DFT results

PbSn7O16 (space group Fmmm), wavelength: 355, thickness: 2000, diameter: 50, bias: 3, gap: HSE06, bands: semilocal
functional: HSE06, with r2SCAN's spin-orbit correction
calculated band gap in the photodiode: 2.43 eV

MgZnGe2As4 (space group P2221), wavelength: 630, thickness: 500, diameter: 5, bias: 0, gap: HSE06, bands: semilocal
functional: HSE06, with r2SCAN's spin-orbit correction
calculated band gap in the photodiode: 1.12 eV

PbBi2S4 (space group R-3m), wavelength: 940, thickness: 800, diameter: 10, bias: 2.8, gap: HSE06, bands: hse06
functional: HSE06, with r2SCAN's spin-orbit correction
calculated band gap in the photodiode: 0.75 eV

As2TeO8 (space group P2_1/c, monoclinic), wavelength: 266, thickness: 1200, diameter: 40, bias: 3, gap: HSE06, bands: semilocal
functional: HSE06, with r2SCAN's spin-orbit correction
calculated band gap in the photodiode: 3.36 eV

BaSr2UO6 (space group Pc, monoclinic)
functional: HSE06, with r2SCAN's spin-orbit correction
calculated band gap in the photodiode: 3.91 eV

GaSbSe (space group Pnma, orthorhombic), wavelength: 980, thickness: 1000, diameter: 20, bias: 1, gap: HSE06, bands: hse06
functional: HSE06, with r2SCAN's spin-orbit correction
calculated band gap in the photodiode: 1.31 eV

In2Si2O7 (space group P21/c), wavelength: 248, thickness: 2000, diameter: 80, bias: 5, gap: HSE06, bands: semilocal
functional: HSE06, with r2SCAN's spin-orbit correction
calculated band gap in the photodiode: 4.73 eV

SbAsSe2S (space group P2_1/c, monoclinic), wavelength: 430, thickness: 500, diameter: 20, bias: 1.2, gap: HSE06, bands: semilocal
functional: HSE06, with r2SCAN's spin-orbit correction
calculated band gap in the photodiode: 1.82 eV

Ge31Si (space group I-43m, cubic), wavelength: 940, thickness: 600, diameter: 5, bias: 1.2, gap: G0W0, bands: hse06
functional: G₀W₀@r2SCAN, with r2SCAN's spin-orbit correction
calculated band gap in the photodiode: 0.63 eV

Lu4Ga2O9 (space group P21/c), wavelength: 213, thickness: 1200, diameter: 40, bias: 3, gap: HSE06, bands: semilocal
functional: HSE06, with r2SCAN's spin-orbit correction
calculated band gap in the photodiode: 4.88 eV

BiIn7Sb2Te6 (space group C2, monoclinic), wavelength: 850, thickness: 800, diameter: 10, bias: 2.8, gap: HSE06, bands: hse06
functional: HSE06, with r2SCAN's spin-orbit correction
calculated band gap in the photodiode: 0.60 eV

MgGa2Te4 (space group I-4, tetragonal), wavelength: 430, thickness: 400, diameter: 20, bias: 0.8, gap: HSE06, bands: semilocal
functional: HSE06, with r2SCAN's spin-orbit correction
calculated band gap in the photodiode: 1.91 eV